Relaxed structures from a DFT study of a neutral In atom on Si's site in clean Si(001)-2×1, with its top layer of As

They can include metastable forms and reference structures, such as a clean host or a free molecule. Learned potentials proposed many of the starting structures, and made any amorphous part.

A slab (As16H32InSi207, net moment 1 μB), relaxed in r2SCAN+rVV10 with the first 64 atoms held:
256
Lattice="15.3748 0 0 0 15.3748 0 0 0 32.5" pbc="T T F"
H 1.133 1.922 6
H 2.711 1.922 6
H 4.977 1.922 6
H 6.554 1.922 6
H 8.82 1.922 6
H 10.398 1.922 6
H 12.664 1.922 6
H 14.242 1.922 6
H 1.133 5.766 6
H 2.711 5.766 6
H 4.977 5.766 6
H 6.554 5.766 6
H 8.82 5.766 6
H 10.398 5.766 6
H 12.664 5.766 6
H 14.242 5.766 6
H 1.133 9.609 6
H 2.711 9.609 6
H 4.977 9.609 6
H 6.554 9.609 6
H 8.82 9.609 6
H 10.398 9.609 6
H 12.664 9.609 6
H 14.242 9.609 6
H 1.133 13.453 6
H 2.711 13.453 6
H 4.977 13.453 6
H 6.554 13.453 6
H 8.82 13.453 6
H 10.398 13.453 6
H 12.664 13.453 6
H 14.242 13.453 6
Si 0 1.922 6.968
Si 3.844 1.922 6.968
Si 7.687 1.922 6.968
Si 11.531 1.922 6.968
Si 0 5.766 6.968
Si 3.844 5.766 6.968
Si 7.687 5.766 6.968
Si 11.531 5.766 6.968
Si 0 9.609 6.968
Si 3.844 9.609 6.968
Si 7.687 9.609 6.968
Si 11.531 9.609 6.968
Si 0 13.453 6.968
Si 3.844 13.453 6.968
Si 7.687 13.453 6.968
Si 11.531 13.453 6.968
Si 0 0 8.327
Si 3.844 0 8.327
Si 7.687 0 8.327
Si 11.531 0 8.327
Si 0 3.844 8.327
Si 3.844 3.844 8.327
Si 7.687 3.844 8.327
Si 11.531 3.844 8.327
Si 0 7.687 8.327
Si 3.844 7.687 8.327
Si 7.687 7.687 8.327
Si 11.531 7.687 8.327
Si 0 11.531 8.327
Si 3.844 11.531 8.327
Si 7.687 11.531 8.327
Si 11.531 11.531 8.327
Si 1.924 0 9.674
Si 5.766 0 9.689
Si 9.609 0 9.679
Si 13.452 0 9.689
Si 1.922 3.844 9.68
Si 5.765 3.844 9.689
Si 9.609 3.844 9.681
Si 13.453 3.844 9.689
Si 1.923 7.687 9.679
Si 5.765 7.687 9.689
Si 9.609 7.687 9.681
Si 13.453 7.687 9.69
Si 1.923 11.53 9.68
Si 5.765 11.531 9.689
Si 9.609 11.531 9.681
Si 13.453 11.531 9.689
Si 1.923 1.919 11.028
Si 9.608 1.921 11.034
Si 1.923 5.767 11.035
Si 9.609 5.766 11.037
Si 1.923 9.608 11.035
Si 9.609 9.609 11.037
Si 1.924 13.456 11.028
Si 9.608 13.453 11.034
Si 5.766 1.922 11.051
Si 13.45 1.922 11.051
Si 5.766 5.765 11.052
Si 13.452 5.766 11.052
Si 5.766 9.609 11.052
Si 13.452 9.609 11.052
Si 5.766 13.453 11.052
Si 13.45 13.453 11.051
Si 0.014 1.915 12.392
Si 3.832 1.919 12.398
Si 7.697 1.921 12.403
Si 11.517 1.922 12.403
Si 0.011 5.765 12.401
Si 3.835 5.766 12.404
Si 7.696 5.765 12.405
Si 11.52 5.766 12.405
Si 0.011 9.609 12.401
Si 3.835 9.608 12.404
Si 7.696 9.609 12.405
Si 11.52 9.609 12.405
Si 0.014 13.459 12.392
Si 3.833 13.455 12.399
Si 7.697 13.453 12.403
Si 11.517 13.453 12.403
Si 0.023 3.834 13.746
Si 0.023 11.541 13.746
Si 0.011 0 13.759
Si 3.823 0 13.76
Si 7.698 0 13.763
Si 11.511 0 13.763
Si 3.823 3.841 13.758
Si 7.702 3.843 13.764
Si 11.513 3.843 13.763
Si 0.015 7.688 13.761
Si 3.829 7.687 13.767
Si 7.702 7.687 13.765
Si 11.517 7.687 13.765
Si 3.824 11.533 13.759
Si 7.702 11.531 13.764
Si 11.513 11.532 13.763
Si 5.759 0 15.089
Si 13.448 0 15.089
Si 5.76 3.834 15.084
Si 13.465 3.827 15.068
Si 5.769 7.687 15.1
Si 13.455 7.688 15.092
Si 5.762 11.538 15.086
Si 13.465 11.548 15.067
Si 1.916 0 15.151
Si 9.603 0 15.155
Si 1.92 3.841 15.151
Si 9.606 3.848 15.16
Si 1.921 7.687 15.156
Si 9.608 7.687 15.156
Si 1.92 11.534 15.151
Si 9.606 11.526 15.161
Si 5.754 1.918 16.438
Si 13.446 1.921 16.435
Si 13.469 5.74 16.407
Si 5.753 5.753 16.432
Si 5.755 9.619 16.435
Si 13.469 9.635 16.407
Si 5.755 13.455 16.438
Si 13.447 13.455 16.435
Si 1.913 1.92 16.525
Si 9.601 1.922 16.528
Si 1.919 5.762 16.525
Si 9.613 5.772 16.536
Si 1.92 9.613 16.525
Si 9.614 9.602 16.537
Si 1.914 13.455 16.525
Si 9.601 13.452 16.528
Si 3.879 1.92 17.842
Si 7.629 1.917 17.841
Si 11.569 1.923 17.841
Si 15.32 1.92 17.84
Si 7.632 5.749 17.846
Si 11.61 5.75 17.812
Si 3.885 5.763 17.847
Si 15.325 5.763 17.838
Si 3.885 9.612 17.848
Si 11.611 9.627 17.813
Si 15.325 9.614 17.838
Si 3.879 13.454 17.842
Si 7.63 13.454 17.842
Si 11.57 13.452 17.841
Si 15.32 13.455 17.84
Si 7.636 9.62 17.851
Si 7.415 7.681 19.145
Si 11.758 7.688 19.094
Si 3.897 0 19.205
Si 7.608 -0.001 19.206
Si 11.584 0.001 19.202
Si 15.297 0 19.202
Si 3.895 3.84 19.205
Si 7.604 3.83 19.212
Si 11.586 3.845 19.201
Si 15.298 3.842 19.199
Si 3.881 7.687 19.206
Si 15.323 7.688 19.195
Si 3.895 11.535 19.205
Si 7.606 11.541 19.214
Si 11.586 11.531 19.202
Si 15.298 11.534 19.2
Si 1.908 0 20.429
Si 9.596 0 20.431
Si 1.906 3.842 20.429
Si 9.597 3.776 20.429
Si 1.91 7.688 20.428
In 9.65 7.692 20.411
Si 1.907 11.534 20.429
Si 9.599 11.601 20.432
Si 5.751 0 20.697
Si 13.438 0.001 20.691
Si 5.746 3.838 20.698
Si 13.439 3.84 20.687
Si 5.693 7.687 20.73
Si 13.49 7.69 20.681
Si 5.747 11.537 20.698
Si 13.44 11.537 20.689
Si 1.905 1.921 21.734
Si 9.59 1.889 21.747
Si 1.896 5.765 21.73
Si 1.898 9.611 21.73
Si 1.905 13.454 21.734
Si 9.592 13.488 21.749
Si 9.533 5.617 21.783
Si 9.543 9.759 21.787
Si 5.748 1.919 22.112
Si 13.434 1.921 22.103
Si 5.735 5.75 22.121
Si 13.424 5.765 22.089
Si 5.739 9.626 22.122
Si 13.424 9.614 22.092
Si 5.75 13.456 22.112
Si 13.434 13.456 22.104
Si 0.157 1.92 23.258
Si 3.646 1.921 23.265
Si 7.844 1.919 23.279
Si 11.339 1.918 23.274
Si 7.818 5.724 23.309
Si 0.146 5.764 23.253
Si 3.632 5.76 23.266
Si 11.321 5.752 23.257
Si 0.147 9.613 23.253
Si 3.635 9.615 23.265
Si 11.323 9.636 23.265
Si 7.823 9.655 23.309
Si 0.158 13.456 23.259
Si 3.647 13.454 23.265
Si 7.846 13.458 23.281
Si 11.339 13.461 23.277
As 0.625 0 24.688
As 3.177 0 24.692
As 8.313 0.002 24.706
As 10.873 0.003 24.707
As 0.615 3.843 24.684
As 3.167 3.841 24.693
As 10.869 3.829 24.71
As 0.612 7.688 24.679
As 3.165 7.688 24.687
As 8.308 7.689 24.685
As 10.854 7.69 24.66
As 0.617 11.532 24.684
As 3.168 11.534 24.693
As 10.871 11.555 24.722
As 8.303 3.805 24.754
As 8.305 11.574 24.756

A slab (As16H32InSi207, net moment 1 μB), relaxed in r2SCAN+rVV10 with the first 64 atoms held:
256
Lattice="15.3748 0 0 0 15.3748 0 0 0 32.5" pbc="T T F"
H 1.133 1.922 6
H 2.711 1.922 6
H 4.977 1.922 6
H 6.554 1.922 6
H 8.82 1.922 6
H 10.398 1.922 6
H 12.664 1.922 6
H 14.242 1.922 6
H 1.133 5.766 6
H 2.711 5.766 6
H 4.977 5.766 6
H 6.554 5.766 6
H 8.82 5.766 6
H 10.398 5.766 6
H 12.664 5.766 6
H 14.242 5.766 6
H 1.133 9.609 6
H 2.711 9.609 6
H 4.977 9.609 6
H 6.554 9.609 6
H 8.82 9.609 6
H 10.398 9.609 6
H 12.664 9.609 6
H 14.242 9.609 6
H 1.133 13.453 6
H 2.711 13.453 6
H 4.977 13.453 6
H 6.554 13.453 6
H 8.82 13.453 6
H 10.398 13.453 6
H 12.664 13.453 6
H 14.242 13.453 6
Si 0 1.922 6.968
Si 3.844 1.922 6.968
Si 7.687 1.922 6.968
Si 11.531 1.922 6.968
Si 0 5.766 6.968
Si 3.844 5.766 6.968
Si 7.687 5.766 6.968
Si 11.531 5.766 6.968
Si 0 9.609 6.968
Si 3.844 9.609 6.968
Si 7.687 9.609 6.968
Si 11.531 9.609 6.968
Si 0 13.453 6.968
Si 3.844 13.453 6.968
Si 7.687 13.453 6.968
Si 11.531 13.453 6.968
Si 0 0 8.327
Si 3.844 0 8.327
Si 7.687 0 8.327
Si 11.531 0 8.327
Si 0 3.844 8.327
Si 3.844 3.844 8.327
Si 7.687 3.844 8.327
Si 11.531 3.844 8.327
Si 0 7.687 8.327
Si 3.844 7.687 8.327
Si 7.687 7.687 8.327
Si 11.531 7.687 8.327
Si 0 11.531 8.327
Si 3.844 11.531 8.327
Si 7.687 11.531 8.327
Si 11.531 11.531 8.327
Si 1.92 0 9.674
Si 5.767 0 9.689
Si 9.61 0 9.679
Si 13.453 0 9.689
Si 1.921 3.844 9.68
Si 5.766 3.844 9.689
Si 9.61 3.844 9.681
Si 13.453 3.844 9.689
Si 1.921 7.688 9.679
Si 5.766 7.688 9.69
Si 9.61 7.688 9.681
Si 13.453 7.688 9.689
Si 1.921 11.53 9.68
Si 5.766 11.531 9.689
Si 9.61 11.531 9.681
Si 13.453 11.531 9.689
Si 1.92 1.919 11.028
Si 9.611 1.921 11.034
Si 1.921 5.767 11.035
Si 9.61 5.766 11.037
Si 1.921 9.608 11.035
Si 9.61 9.609 11.037
Si 1.92 13.456 11.028
Si 9.611 13.454 11.034
Si 5.768 1.922 11.051
Si 13.453 1.922 11.051
Si 5.767 5.766 11.052
Si 13.453 5.766 11.052
Si 5.767 9.609 11.052
Si 13.453 9.609 11.052
Si 5.768 13.453 11.051
Si 13.453 13.453 11.051
Si 0.011 1.919 12.398
Si 3.83 1.916 12.392
Si 7.701 1.922 12.403
Si 11.522 1.922 12.403
Si 0.009 5.767 12.404
Si 3.833 5.766 12.401
Si 7.698 5.766 12.405
Si 11.522 5.766 12.405
Si 0.009 9.609 12.404
Si 3.833 9.61 12.401
Si 7.698 9.61 12.405
Si 11.523 9.61 12.405
Si 0.011 13.455 12.399
Si 3.83 13.46 12.392
Si 7.701 13.453 12.403
Si 11.522 13.453 12.403
Si 3.821 3.834 13.746
Si 3.82 11.541 13.747
Si 0.02 0 13.76
Si 3.833 0 13.759
Si 7.708 0 13.763
Si 11.52 0 13.763
Si 0.021 3.841 13.757
Si 7.706 3.843 13.763
Si 11.516 3.844 13.764
Si 0.015 7.688 13.767
Si 3.829 7.688 13.761
Si 7.702 7.688 13.765
Si 11.517 7.688 13.765
Si 0.02 11.533 13.759
Si 7.706 11.532 13.764
Si 11.516 11.532 13.764
Si 5.77 0.001 15.089
Si 13.46 0 15.089
Si 5.753 3.828 15.067
Si 13.458 3.835 15.084
Si 5.763 7.688 15.092
Si 13.449 7.688 15.1
Si 5.753 11.548 15.068
Si 13.457 11.539 15.086
Si 1.928 0.001 15.151
Si 9.615 0 15.155
Si 1.924 3.842 15.151
Si 9.613 3.849 15.16
Si 1.923 7.688 15.156
Si 9.611 7.688 15.156
Si 1.924 11.535 15.151
Si 9.613 11.527 15.161
Si 5.772 1.921 16.435
Si 13.464 1.919 16.438
Si 5.75 5.741 16.407
Si 13.466 5.754 16.432
Si 5.75 9.635 16.408
Si 13.463 9.62 16.436
Si 5.772 13.455 16.435
Si 13.463 13.456 16.438
Si 1.93 1.921 16.524
Si 9.618 1.923 16.528
Si 1.925 5.763 16.525
Si 9.606 5.773 16.536
Si 1.924 9.614 16.525
Si 9.605 9.602 16.537
Si 1.93 13.455 16.525
Si 9.617 13.453 16.528
Si 3.899 1.921 17.84
Si 7.649 1.924 17.841
Si 11.589 1.918 17.841
Si 15.34 1.921 17.842
Si 7.608 5.75 17.812
Si 3.894 5.763 17.838
Si 11.587 5.751 17.846
Si 15.334 5.764 17.847
Si 3.893 9.615 17.838
Si 7.608 9.626 17.813
Si 15.333 9.613 17.848
Si 3.899 13.456 17.84
Si 7.649 13.453 17.841
Si 11.589 13.455 17.842
Si 15.339 13.456 17.842
Si 11.582 9.621 17.851
Si 7.46 7.687 19.095
Si 11.804 7.683 19.145
Si 3.922 0.001 19.202
Si 7.635 0.001 19.202
Si 11.611 0 19.206
Si 15.322 0.001 19.205
Si 3.921 3.843 19.199
Si 7.632 3.846 19.201
Si 11.615 3.832 19.211
Si 15.324 3.841 19.205
Si 3.896 7.689 19.195
Si 15.338 7.689 19.206
Si 3.92 11.535 19.2
Si 7.632 11.531 19.203
Si 11.612 11.543 19.214
Si 15.323 11.536 19.206
Si 1.936 0.001 20.429
Si 9.623 0.002 20.43
Si 1.938 3.843 20.428
Si 9.621 3.777 20.428
Si 1.934 7.689 20.428
In 9.569 7.695 20.41
Si 1.937 11.535 20.429
Si 9.619 11.603 20.433
Si 5.781 0.002 20.691
Si 13.468 0.001 20.697
Si 5.779 3.841 20.687
Si 13.473 3.839 20.697
Si 5.727 7.691 20.681
Si 13.526 7.689 20.729
Si 5.779 11.539 20.688
Si 13.472 11.538 20.699
Si 1.939 1.922 21.734
Si 9.628 1.891 21.747
Si 1.947 5.766 21.73
Si 1.946 9.612 21.73
Si 1.938 13.455 21.734
Si 9.627 13.489 21.75
Si 9.683 5.618 21.782
Si 9.678 9.76 21.787
Si 5.784 1.923 22.103
Si 13.47 1.92 22.111
Si 5.794 5.766 22.089
Si 13.483 5.751 22.12
Si 5.795 9.615 22.092
Si 13.48 9.627 22.122
Si 5.785 13.457 22.104
Si 13.469 13.458 22.112
Si 0.198 1.923 23.265
Si 3.686 1.921 23.258
Si 7.88 1.92 23.273
Si 11.374 1.922 23.278
Si 11.4 5.728 23.307
Si 0.211 5.762 23.266
Si 3.697 5.765 23.253
Si 7.896 5.754 23.257
Si 0.209 9.616 23.265
Si 3.697 9.614 23.253
Si 7.896 9.637 23.264
Si 11.396 9.658 23.31
Si 0.197 13.456 23.265
Si 3.686 13.457 23.258
Si 7.88 13.463 23.277
Si 11.373 13.461 23.281
As 0.667 0.002 24.692
As 3.219 0.002 24.688
As 8.346 0.006 24.707
As 10.906 0.005 24.706
As 0.677 3.843 24.693
As 3.228 3.845 24.684
As 8.349 3.832 24.71
As 0.679 7.689 24.687
As 3.232 7.689 24.679
As 8.365 7.692 24.66
As 10.91 7.692 24.684
As 0.675 11.535 24.693
As 3.227 11.534 24.684
As 8.348 11.557 24.721
As 10.916 3.809 24.751
As 10.914 11.576 24.757

A slab (As16H32InSi207, net moment 1 μB), relaxed in r2SCAN+rVV10 with the first 64 atoms held:
256
Lattice="15.3748 0 0 0 15.3748 0 0 0 32.5" pbc="T T F"
H 1.133 1.922 6
H 2.711 1.922 6
H 4.977 1.922 6
H 6.554 1.922 6
H 8.82 1.922 6
H 10.398 1.922 6
H 12.664 1.922 6
H 14.242 1.922 6
H 1.133 5.766 6
H 2.711 5.766 6
H 4.977 5.766 6
H 6.554 5.766 6
H 8.82 5.766 6
H 10.398 5.766 6
H 12.664 5.766 6
H 14.242 5.766 6
H 1.133 9.609 6
H 2.711 9.609 6
H 4.977 9.609 6
H 6.554 9.609 6
H 8.82 9.609 6
H 10.398 9.609 6
H 12.664 9.609 6
H 14.242 9.609 6
H 1.133 13.453 6
H 2.711 13.453 6
H 4.977 13.453 6
H 6.554 13.453 6
H 8.82 13.453 6
H 10.398 13.453 6
H 12.664 13.453 6
H 14.242 13.453 6
Si 0 1.922 6.968
Si 3.844 1.922 6.968
Si 7.687 1.922 6.968
Si 11.531 1.922 6.968
Si 0 5.766 6.968
Si 3.844 5.766 6.968
Si 7.687 5.766 6.968
Si 11.531 5.766 6.968
Si 0 9.609 6.968
Si 3.844 9.609 6.968
Si 7.687 9.609 6.968
Si 11.531 9.609 6.968
Si 0 13.453 6.968
Si 3.844 13.453 6.968
Si 7.687 13.453 6.968
Si 11.531 13.453 6.968
Si 0 0 8.327
Si 3.844 0 8.327
Si 7.687 0 8.327
Si 11.531 0 8.327
Si 0 3.844 8.327
Si 3.844 3.844 8.327
Si 7.687 3.844 8.327
Si 11.531 3.844 8.327
Si 0 7.687 8.327
Si 3.844 7.687 8.327
Si 7.687 7.687 8.327
Si 11.531 7.687 8.327
Si 0 11.531 8.327
Si 3.844 11.531 8.327
Si 7.687 11.531 8.327
Si 11.531 11.531 8.327
Si 9.608 -0.002 9.681
Si 1.922 3.843 9.682
Si 5.765 3.843 9.69
Si 9.609 3.843 9.681
Si 13.455 3.843 9.689
Si 1.922 7.687 9.682
Si 5.765 7.688 9.69
Si 9.609 7.688 9.681
Si 13.455 7.688 9.689
Si 1.921 11.534 9.679
Si 5.765 11.532 9.689
Si 9.608 11.532 9.681
Si 13.456 11.537 9.685
Si 1.921 15.371 9.679
Si 5.765 15.373 9.689
Si 13.456 15.369 9.685
Si 1.915 1.918 11.032
Si 9.608 1.919 11.035
Si 13.461 1.914 11.041
Si 1.921 5.766 11.04
Si 9.611 5.765 11.036
Si 1.916 9.613 11.032
Si 9.608 9.611 11.035
Si 13.461 9.618 11.04
Si 1.917 13.453 11.038
Si 9.604 13.453 11.039
Si 5.765 1.92 11.051
Si 5.766 5.765 11.051
Si 13.455 5.766 11.051
Si 5.765 9.611 11.051
Si 5.762 13.453 11.054
Si 13.448 13.453 11.054
Si 0.009 1.919 12.405
Si 3.828 1.909 12.395
Si 7.694 1.92 12.405
Si 11.534 1.907 12.384
Si 0.01 5.765 12.409
Si 3.839 5.765 12.41
Si 7.696 5.765 12.403
Si 11.525 5.765 12.403
Si 0.009 9.612 12.405
Si 3.829 9.62 12.396
Si 7.694 9.61 12.405
Si 11.534 9.625 12.384
Si 0.004 13.453 12.406
Si 3.829 13.453 12.405
Si 7.691 13.453 12.407
Si 11.516 13.453 12.407
Si 11.533 3.821 13.734
Si 11.533 7.711 13.734
Si 0.006 -0.001 13.767
Si 7.693 0 13.768
Si 11.509 0 13.765
Si 0.014 3.841 13.767
Si 3.813 3.829 13.752
Si 7.708 3.844 13.762
Si 0.013 7.69 13.766
Si 3.814 7.7 13.754
Si 7.708 7.686 13.762
Si 0.006 11.532 13.767
Si 3.82 11.533 13.767
Si 7.693 11.53 13.768
Si 11.508 11.531 13.765
Si 3.82 15.372 13.767
Si 13.443 -0.001 15.096
Si 5.76 3.815 15.082
Si 9.641 3.825 15.121
Si 13.451 3.841 15.094
Si 5.761 7.711 15.084
Si 9.642 7.707 15.12
Si 13.451 7.691 15.094
Si 5.755 11.531 15.098
Si 13.443 11.532 15.096
Si 5.755 15.372 15.098
Si 9.6 0.003 15.159
Si 1.92 3.841 15.164
Si 1.92 7.689 15.164
Si 1.912 11.532 15.158
Si 9.6 11.528 15.159
Si 1.912 15.373 15.158
Si 5.585 5.762 16.335
Si 13.44 1.921 16.444
Si 9.717 5.766 16.411
Si 13.465 5.766 16.439
Si 13.44 9.611 16.444
Si 5.752 13.452 16.449
Si 13.44 13.453 16.446
Si 1.909 1.917 16.534
Si 5.752 1.911 16.457
Si 9.593 1.926 16.532
Si 1.899 5.765 16.537
Si 1.909 9.613 16.534
Si 5.753 9.617 16.458
Si 9.593 9.605 16.532
Si 1.91 13.453 16.534
Si 9.595 13.453 16.529
Si 11.56 1.919 17.844
Si 15.314 1.92 17.849
Si 11.592 5.766 17.828
Si 11.56 9.612 17.844
Si 15.314 9.61 17.849
Si 11.56 13.453 17.846
Si 15.315 13.452 17.849
Si 3.872 1.917 17.855
Si 7.629 1.873 17.865
Si 3.853 5.764 17.875
In 7.667 5.768 17.886
Si 15.32 5.765 17.855
Si 3.872 9.612 17.855
Si 7.629 9.658 17.866
Si 3.875 13.452 17.853
Si 7.628 13.453 17.852
Si 11.574 -0.001 19.206
Si 15.292 -0.001 19.21
Si 3.889 3.831 19.224
Si 11.56 3.846 19.194
Si 15.287 3.84 19.211
Si 3.891 7.699 19.224
Si 11.56 7.686 19.195
Si 15.287 7.69 19.211
Si 3.89 11.533 19.218
Si 11.574 11.532 19.207
Si 15.292 11.531 19.211
Si 7.602 11.56 19.217
Si 7.601 15.345 19.217
Si 3.89 15.371 19.218
Si 7.551 3.694 19.302
Si 7.556 7.837 19.305
Si 1.897 3.839 20.443
Si 9.584 3.827 20.447
Si 1.898 7.692 20.443
Si 1.901 11.532 20.442
Si 9.591 11.534 20.441
Si 1.901 15.373 20.442
Si 9.591 15.373 20.441
Si 9.586 7.71 20.45
Si 13.429 -0.001 20.693
Si 13.418 3.843 20.687
Si 13.418 7.689 20.688
Si 5.742 11.534 20.713
Si 13.43 11.531 20.693
Si 5.742 15.372 20.713
Si 5.716 3.803 20.756
Si 5.718 7.728 20.756
Si 1.898 5.765 21.743
Si 9.568 5.767 21.727
Si 1.896 13.452 21.748
Si 9.59 13.454 21.749
Si 1.9 1.917 21.751
Si 9.596 1.913 21.758
Si 1.901 9.613 21.751
Si 9.599 9.622 21.761
Si 13.424 1.922 22.102
Si 5.738 5.766 22.12
Si 13.42 5.766 22.095
Si 13.425 9.609 22.103
Si 5.734 13.453 22.126
Si 13.425 13.453 22.103
Si 5.716 1.896 22.161
Si 5.717 9.635 22.161
Si 0.143 1.92 23.264
Si 3.622 1.901 23.307
Si 7.841 1.916 23.278
Si 11.34 1.913 23.283
Si 0.142 5.765 23.259
Si 3.637 5.765 23.278
Si 7.838 5.766 23.272
Si 11.321 5.766 23.252
Si 0.144 9.611 23.264
Si 3.622 9.629 23.307
Si 7.842 9.617 23.279
Si 11.341 9.621 23.286
Si 0.14 13.453 23.265
Si 3.629 13.453 23.288
Si 7.842 13.453 23.276
Si 11.336 13.453 23.275
As 0.601 3.844 24.691
As 3.154 3.845 24.708
As 8.313 3.844 24.698
As 10.864 3.848 24.689
As 0.602 7.686 24.691
As 3.154 7.686 24.708
As 8.314 7.689 24.698
As 10.865 7.683 24.691
As 0.586 11.534 24.699
As 3.136 11.543 24.726
As 8.317 11.536 24.708
As 10.873 11.541 24.714
As 0.585 15.371 24.698
As 3.136 15.362 24.726
As 8.316 15.372 24.706
As 10.872 15.368 24.709
